{"compound": "m-hafnium oxide", "system": "C replacing O paired with F replacing O (CO–FO), most stable geometry for each charge state", "method": "DD-r2SCAN", "remark": "not checked against measurements", "lowest principal value of the elastic dipole tensor for q = -1, EF = E_VBM (positive = expansive) [eV]": 6.0, "middle principal elastic dipole moment at charge -1, Fermi level at VBM (sign convention: positive expands the crystal) [eV]": 8.5, "most positive principal value of the elastic dipole tensor for charge state -1, Fermi level pinned at the VBM (positive for an expansive defect) [eV]": 14.4}